gamma-Nb4N3 (space group I4/mmm), -2.4% biaxial strain in the (001) plane / LDA / lattice constant a: 4.217 Å / lattice constant c: 8.603 Å / density: 8.980 g/cm³ / mean distance to the nearest neighbour: 2.109 Å / shortest distance from N to its first shell of neighbours: 2.109 Å / longest distance from N to its first shell of neighbours: 2.154 Å [measured: unstrained Nb4N3 (tetragonal ordered, I4/mmm): a = 4.382, c = 8.632 Å; unstrained NbN0.75 (alloy, γ, I4/mmm): density = 8.32 g/cm³ (pycnometric)]
monoclinic Cu2Ba4P3Cl3 (space group C2/m, monoclinic) / PBEsol / lattice constant a: 17.15 Å / lattice constant b: 4.492 Å / lattice constant c: 9.021 Å / density: 4.245 g/cm³ / mean distance to the nearest neighbour: 2.650 Å / β of the conventional cell: 99.62 °
rhombohedral TaAgO3 (space group R-3c, rhombohedral), -1.5% uniaxial strain along [0001] / PBEsol / hole mass (harmonic mean over directions): 1.874 m_e / energy relative to the unstrained cell: 1.408 meV/atom / uniaxial stress, positive in tension: -2.348 GPa
SnSiO4 (space group Cmmm) / SevenNet-0 (machine-learned potential) / volume: 10.2 Å³ per atom
orthorhombic ordered Ge0.375Si0.625 (space group Amm2, orthorhombic), +2% biaxial strain in the (100) plane / PBEsol (remark: without LO-TO splitting) / highest zone-center phonon frequency: 466 cm⁻¹
monoclinic SnGeSi2O8 (space group C2, monoclinic), +1.6% uniaxial strain along [100], other dimensions held / HSE06@PBE / computed smallest direct gap: 5.344 eV
NaY2FeO6 (space group R-3), +3% uniaxial strain along [0001], other dimensions held / mBJ / mean electron effective mass: 2.89 electron masses
half-Heusler PtTiGe (space group F-43m, cubic), +0.5% biaxial strain in the (111) plane / HSE06 / computed smallest direct gap: 2.551 eV
trigonal Al2YLuO6 (space group P-3m1, trigonal) / HSE06@PBE / computed band gap: 5.32 eV
ZrWC2 (space group P-6m2) / PBE / density of states within about 0.2 eV of the Fermi level: 0.654 states/eV per atom / mean Fermi velocity: 3.028 10⁵ m/s
monoclinic ordered Sb2S1.5Se1.5 (space group P2_1/m, monoclinic), +1% biaxial strain in the (001) plane / PET-MAD-S 1.6+D3(BJ) (machine-learned potential) / energy relative to the unstrained cell: 1.071 meV/atom / mean in-plane stress, positive in tension: 0.644 GPa
hexagonal VCrS4 (space group P-6m2, hexagonal), +1.5% biaxial strain in the (0001) plane, other dimensions held / LDA (VWN) / net magnetic moment: 0.00 μB per atom
monoclinic Sn4SSeTe2 (space group P2/m, monoclinic) / PBE / formation energy: -0.34 eV per atom
Hf2SnSiO8 (space group I-4m2), +1.2% uniaxial strain along [110] / PBE / lattice constant a: 6.788 Å / lattice constant c: 6.412 Å / density: 7.103 g/cm³ / mean distance to the nearest neighbour: 1.855 Å / shortest distance from Si to its first shell of neighbours: 1.659 Å / longest distance from Si to its first shell of neighbours: 1.659 Å
trigonal Sn2PbSe3 (space group P-3m1, trigonal), -3% uniaxial strain along [0001] / PBEsol / lowest optical phonon at the zone centre (negative if imaginary): 40.41 cm⁻¹
orthorhombic Zr2BiKO6 (space group Pmm2, orthorhombic) / SevenNet-0 (machine-learned potential) / formation energy: -2.59 eV per atom